Computed values

interstitial O in a stack of amorphous Al2O3 between TaN(001) electrodes with 4.8 more O per nm², 8.8 Å from the electrode's outer plane at interface 2, in the amorphous Al2O3, 8.0×10¹³ per cm²
functional: HSE
remark: one site in one model; includes a wider rearrangement of the stack; a lone defect's would differ; only one void was searched; not checked against measurements
E_f at the electrode's EF (O₂ molecule reference): -2.32 eV

bare Au(111), ordered monolayer of the phosphonic acid C4H11O3P (R-PO(OH)2 → RPO3H* + ½ H2, R = butyl)
functional: rev-vdW-DF2
remark: not checked against measurements; without the herringbone reconstruction; a small difference, which magnifies errors
differential reaction energy per molecule from 3.43 to 3.92 molecules/nm² (negative = favorable): -0.5 eV
differential reaction energy per molecule from 3.92 to 4.58 molecules/nm² (negative = favorable): -0.9 eV

amorphous In-Ga-Zn-O (In:Ga:Zn = 10:1:1), Zn atom (bonded to 3 O; to 4 O without the defect; 2.94 Å from the defect) at interstitial H (charge -1; as a hydroxyl; nearest metals In at 2.6 Å, Zn at 2.6 Å, In at 2.7 Å, In at 2.8 Å and Zn at 2.9 Å)
functional: HSE06 on r2SCAN geometries
remark: such values missed their lab check; a learned potential made the glass; it may ionize in a larger cell; metals trap two of the electrons, and in HSE06 such forms are almost never as stable as charge +1
C_Q (e²qQ/h) of ⁶⁷Zn: 49.3 MHz

gas-phase oxidative addition CoCp(CO) + HI → CoHCpI(CO)
functional: ωB97X-D3(BJ)
q_Hirshfeld(Co) in the first reactant: 0.15 e
separation between the I and H atoms of the second reactant's reacting bond: 1.61 Å
second-reactant Mayer bond order for the I–H bond that undergoes reaction: 0.99
net atomic charge of I in the second reactant from Hirshfeld analysis: -0.06 e

amorphous In-Ga-Zn-O (In:Ga:Zn = 1:1:2), metal with a share of the trapped electrons at interstitial H (charge -1; with two electrons trapped on metals)
functional: HSE06 ΔSCF on r2SCAN geometries
remark: not checked against measurements; a learned potential made the glass; some sites may ionize in a larger cell; some sites include a lasting rearrangement of the glass; most sites are probably less stable than at charge +1
1σ width of the Zn 2p core-level shift (CLS) distribution for the 8 sites where that species is Zn: 0.21 eV

CO₂ on clean MgO(100), non-dissociative adsorption, θ = 0.71 nm⁻²
functional: ωB97M-V//r2SCAN+rVV10
binding energy to the surface (negative if bound): -0.75 eV

amorphous SiO2 with 4.1 OH per nm², tricarbonyl(cycloheptatriene)molybdenum adsorbed on a full inhibitor layer of trimethoxy(propyl)silane (bound by Si(nPr)(OMe)3 + H* → SiC5H13O2* + CH4O; 2.8 per nm²), 1.45 nm² cell, gas at 10 Pa
functional: transition-state theory on r2SCAN+rVV10
remark: not checked against measurements; one patch of a glass that a learned potential made; the slab has a lower form; with estimated vibrations
log10 θeq of the intact molecule at 250 °C, neglecting reactions: -9.1

perovskite BaTiO₃ with 4 Ba replaced by Ca in a supercell of 8 formula units, one quasi-random cell, stress-free, space group Pmm2
functional: GGA-PBEsol
remark: not checked against measurements
wavenumber of the lowest-lying optic mode at the Brillouin-zone centre (40-atom cell, no LO–TO splitting): 62 cm⁻¹
highest optic-mode wavenumber at the Brillouin-zone centre (cell of 40 atoms, LO–TO splitting omitted): 807 cm⁻¹

wurtzite AlN co-doped with Zn (8.33% of cation sites) and Zr (8.33% of cation sites), (0001) thin film under -2% biaxial strain, one quasirandom Al₄₀Zn₄Zr₄N₄₈ supercell
functional: r²SCAN
remark: not checked against measurements
open-circuit longitudinal sound velocity along the c axis: 10.05 km s⁻¹

gas-phase reaction Hf(vinyl)(OMe)3 → HfH(OMe)3 + C2H2
functional: ωB97M-V//PBE0-D3(BJ)
remark: not checked against measurements
enthalpy of reaction at 298 K: 175.3 kJ/mol
Gibbs free energy of reaction at 298 K and 1 bar: 136 kJ/mol
Gibbs free energy of reaction at 500 K and 1 bar: 106 kJ/mol
Gibbs free energy of reaction at 700 K and 1 bar: 76 kJ/mol

Ga₀.₇₅Sc₀.₂₅N in the flat-layer P6_3/mmc-type hexagonal structure (planarity imposed), 8.33% of cation sites occupied by B, zero stress, one Ga₃₂Sc₁₂B₄N₄₈ special quasirandom structure (SQS)
functional: HSE06 on r2SCAN+rVV10 geometries
remark: not checked against measurements
highest occupied level relative to that of the wurtzite phase, aligned at the anions: 0.18 eV
CBO with respect to the wurtzite phase (anion-aligned, positive if higher than in wurtzite): -0.21 eV

4H-SiC in P63mc, interstitial H next to interstitial N, 4H polytype, charge +1, spin 1/2, about Cs symmetry, nucleus: Si with 4 C at 1.84 to 1.88 Å, 2.65 Å from the atom with the most spin, mean of 2 alike
functional: DD-PBE0 on HSE06 geometries
remark: the isotropic part lacks core polarization
²⁹Si Fermi contact term: -42.0 MHz
axial component b of the ²⁹Si hyperfine tensor (A∥ = a + 2b): -12.7 MHz

excess nitrogen atom in a-W₂N, in one cell, at the most stable site, with nearby atoms W 2.09, W 2.09, W 2.09, W 2.14, W 2.19 Å away, without zero-point energy
functional: PBEsol on rescaled r2SCAN geometries
remark: not checked against measurements; the glass itself settled at a site, which makes this unsure; a learned potential made the glass
solution energy E_sol at the lowest-energy site (per atom, referenced to N₂ gas): -1.59 eV

amorphous In-Zn oxide (In:Zn = 2:1), O atom (bonded to 3 In and 1 Zn; 3.75 Å from the defect) at interstitial H (charge -1; as H on metal; nearest metals In at 1.8 Å, In at 1.9 Å, Zn at 2.9 Å, In at 3.0 Å and Zn at 3.4 Å)
functional: r²SCAN
remark: not checked against measurements; a learned potential made the glass; usually not the lowest form at this charge; without the cell's charged background, about 0.2 eV higher per unit of positive charge; with the core hole its sign may differ
ΔEB(O 1s, initial state) with respect to the pristine-film O average: -0.11 eV
initial-state O 1s core-level binding energy shift relative to the same atom in the defect-free structure: 0.09 eV

CH₂F₂ adsorbed at the bare (0001) face of α-Al₂O₃, non-dissociative adsorption, θ = 0.73 nm⁻²
functional: r2SCAN+rVV10
remark: not checked against measurements
binding energy to the surface (negative if bound): -0.95 eV

aqueous-phase scission of the zirconium–oxygen bond in ZrF₃-OZr(OH)₃ (a molecular model for ZrO₂) by H₃PO₄, with 3 extra explicit water molecules and 1 M etchant, route where the new group first attaches to the metal
functional: ωB97M-V/SMD//B3LYP-D4
remark: this method missed its lab check; the metal has fewer neighbors than in many solids, so may react far more easily than its film; the metal may hold too few waters; ωB97M-V's barriers on metals are below measured ones; forms with a further bridge, which can be much lower, were left out
gas-phase electronic energy component of the Gibbs free energy of activation at 25 °C: 157.1 kJ/mol
continuum solvation contribution to the Gibbs energy of activation at 25 °C: -88.8 kJ/mol
ΔZPE‡ at 25 °C: -4.3 kJ/mol
thermal enthalpy contribution to ΔG‡ at 25 °C: 1.2 kJ/mol
activation entropy term −TΔS‡ at 25 °C: -2.2 kJ/mol

the gas-phase protolysis SiH(CH3)3 + HCOOH → SiH(CH3)2(OCHO) + CH4
functional: r2SCAN-D4//ωB97X-D3(BJ)
ΔH_rxn at 298 K: -103.8 kJ/mol

Zr-substituted NiSi₂(111) (Si-terminated, one Si → Zr, site depth 4.6 Å)
functional: rev-vdW-DF2
remark: this method missed its lab check on pure metals
formation energy of substitutional Zr on the Si site (referenced to the elemental solids): 0.10 eV

clean Mo(110), reaction Ru(EtCp)2 → C14H17Ru* + H* (by C-H scission; Ru(EtCp)2 = bis(ethylcyclopentadienyl)ruthenium), A = 1.12 nm² per cell
functional: r2SCAN+rVV10
remark: this method missed its lab check on barriers; crowded by its periodic images
transition-state energy relative to the separated reactants: -3.09 eV

WCl₆ adsorbed on the W-precovered (18.5 nm⁻²), Si-terminated (112) surface of tetragonal WSi₂, in-plane cell area 1.24 nm²
functional: optB88-vdW//rev-vdW-DF2
remark: the same calculation in rev-vdW-DF2 missed its lab check on clean surfaces; an adsorbed state may be short-lived; it may split as it lands; the layer is metastable
ΔE_ads (negative for stable adsorption): -5.63 eV

hydroxylated monoclinic HfO2(-111), with 2.3 terminal OH and 2.3 bridging OH per nm², Si atom (in C3H9Si; bonded to 3 C, and to O of the surface) of reacted SiMe3(OMe) (split into C3H9Si (on O) and CH3O (on Hf)), coverage 0.76 per nm²
functional: r2SCAN ΔSCF on r2SCAN+rVV10 geometries
remark: not checked against measurements; other products may be lower
core-level Si 2p3/2 binding-energy shift (relative to Si bonded to O and 3 C in gaseous SiMe3(OMe)): -0.11 eV
initial-state part of the Si 2p3/2 shift (relative to Si bonded to O and 3 C in gaseous SiMe3(OMe)): 0.83 eV
final-state (screening) part of the Si 2p3/2 shift (relative to Si bonded to O and 3 C in gaseous SiMe3(OMe)): -0.94 eV

gas-phase reaction Hf(MeCp)2Me(OMe) + HF → Hf(MeCp)2MeF + MeOH
functional: transition-state theory on r2SCAN-D4//PBE0-D3(BJ)
remark: not checked against measurements; the reactants first form a complex; the barrier from the reactants' complex may be much higher
log10 of the rate per molecule in s⁻¹ at a co-reactant partial pressure of 100 Pa and 200 °C: 4.8
log10 of the rate per molecule in s⁻¹ at a co-reactant partial pressure of 100 Pa and 300 °C: 4.3
log10 of the rate per molecule in s⁻¹ at a co-reactant partial pressure of 100 Pa and 400 °C: 3.9

tetragonal P42/nmc Hf₀.₅Zr₀.₅O₂ with Y substituting 12.5% of the cation sites and charge-compensating vacancies on 3.12% of the O sites, in-plane lattice fixed to the polar phase's (001) plane at -2% biaxial strain, most stable orientation of this phase, one Hf₁₄Zr₁₄Y₄O₆₂ special quasirandom structure
functional: r²SCAN
remark: the same calculation in r2SCAN+rVV10 missed its lab check; the tetragonal cell is distorted, and is tetragonal only on average
mean static dielectric constant at fixed strain: 30.3
out-of-plane static permittivity at constant strain, with the four-fold axis perpendicular to the film: 23.3
lowest principal low-frequency permittivity at constant strain, electronic plus ionic: 23.1
second-largest principal static permittivity at constant strain: 32.2
highest principal static relative permittivity at constant strain: 35.4

intermediate species in the vapor-phase ligand exchange of RhCl₃ with Al(CH₃)₃ producing Rh(CH₃)Cl₂ and Al(CH₃)₂Cl, singlet, not on the pathway, new bonds present alongside those to be cleaved
functional: ωB97X-D3(BJ)
distance between the Al and Cl atoms that become bonded in the reaction: 2.24 Å
Al-Cl Mayer bond order (bond formed by the reaction): 0.59

substitutional P atom in the top layer of Ir(111)
functional: BEEF-vdW on rescaled rev-vdW-DF2 geometries
remark: the same calculation in rev-vdW-DF2 missed its lab check on pure metals
E_subst for P replacing Ir, with μ(P) = E(PH₃, gas) − (3/2)E(H₂, gas) and μ(Ir) = E(solid Ir) per atom: -0.37 eV
E_segr from a like site at 4.4 Å depth to this site (negative if exothermic): -1.49 eV

B-N bond breaking by H2O in the water-solvated B(OH)₂-NHSiH₃ cluster model of SiBN, 3 additional explicit water molecules, pure water, associative mechanism
functional: r2SCAN-D4/SMD//B3LYP-D4
remark: this method missed its lab check
Gibbs free energy of the reactant complex relative to the separated reactants at 25 °C: 10.3 kJ/mol
free-energy difference at 25 °C (first intermediate, an adduct, minus separated reactants): 59.4 kJ/mol
relative Gibbs energy of TS2 (3 H transfers, 25 °C, separated reactants = 0): 64.1 kJ/mol
Gibbs free energy of the second intermediate (adduct) relative to the separated reactants at 25 °C: 18.7 kJ/mol
Gibbs energy ΔG of the B–N bond-breaking transition state TS3 at 25 °C referenced to infinitely separated reactants: 25.4 kJ/mol
Gibbs free energy change from the separated reactants to the product complex at 25 °C: -9.7 kJ/mol

Ce-doped tetragonal Hf₀.₅Zr₀.₅O₂ (P42/nmc) with 6.25% of the cation sites substituted, zero stress, one Hf₁₅Zr₁₅Ce₂O₆₄ special quasirandom structure (SQS)
functional: HSE06 on r2SCAN+rVV10 geometries
remark: the same calculation in r2SCAN+rVV10 missed its lab check
energy difference from the polar Pca2_1 phase, E − E(Pca2_1): 43.5 meV per formula unit

clean Ru(0001), C atom (in C12H10Mo; bonded to 2 C and Mo, and to 2 Ru of the surface; one of 2 alike) of reacted Mo(C6H6)2 (split into C12H10Mo (on Ru) and 2 × H (on Ru)), at a coverage of 0.99/nm²
functional: PBEsol ΔSCF on r2SCAN+rVV10 geometries
remark: not checked against measurements; other products may be lower
core-level C 1s binding-energy shift (relative to C bonded to H, 2 C and Mo in gaseous Mo(C6H6)2, after adding the adsorbate-free surface's work function): -0.61 eV

Hf(OtBu)4 adsorbed on bare Cu(111), non-dissociative adsorption, θ = 0.67 nm⁻²
functional: r2SCAN+rVV10
surface distortion energy: 0.25 eV
adsorbate strain energy (distortion/interaction analysis): 2.20 eV
E_int between the deformed adsorbate and surface: -4.02 eV
E_ads,nl (nonlocal dispersion part of the adsorption energy): -1.57 eV

gas-phase reaction ReCp(CO)2(PF3) → ReCp(CO)(PF3) + CO
functional: ωB97M-V//PBE0-D3(BJ)
remark: not checked against measurements
ΔH_diss(298 K) of the bond: 279.2 kJ/mol
Gibbs free energy of reaction at 298 K and 1 bar: 234 kJ/mol
Gibbs free energy of reaction at 500 K and 1 bar: 202 kJ/mol
Gibbs free energy of reaction at 700 K and 1 bar: 170 kJ/mol

a shorted capacitor of wurtzite Al0.67Sc0.33N (0001) on Pt(111) and under Al(111), 8 cation planes thick, ordered alloy with zigzag chains of the rarer cation, fcc Pt and fcc Al strained to fit the film, abrupt single-domain model, at the top electrode
functional: spin-polarized r2SCAN+rVV10 on geometries relaxed without spin
remark: the same calculation in r2SCAN+rVV10 missed its lab check; an electrode reconstructed; includes any change in the interface's bonding
ΔφBn on switching P from pointing toward the electrode to pointing away from it: 0.05 eV

bare W(110), reaction [C5H14NSi]* + MoCp2H2 → H* + [C5H14NSi]MoH(C5H5)2* (MoCp2H2 = bis(cyclopentadienyl)dihydridomolybdenum) at a full inhibitor layer of (dimethylamino)trimethylsilane (bound by SiMe3(NMe2) → SiC5H14N* + ½ H2; 2.0 per nm²), 1.48 nm² cell, gas at 10 Pa
functional: transition-state theory on rev-vdW-DF2//r2SCAN+rVV10
remark: not checked against measurements; a structure isn't fully relaxed; from a constrained structure, not a true saddle; with estimated vibrations
log10 of the forward rate constant from the adsorbed state (s⁻¹) at 250 °C: -27.6